Calculations on hafnium on the titanium site (Hf_{Ti}) in c-TiS₂ (on 1 of 16 sublattice sites) with DFT-PBEsol yield a substitution energy of -0.6 eV.
With DFT-PBEsol, we obtain for the MgCdO₂(010) surface [Pmmn, #59] (6.7 Å thick film) a surface energy of 0.7 J/m2.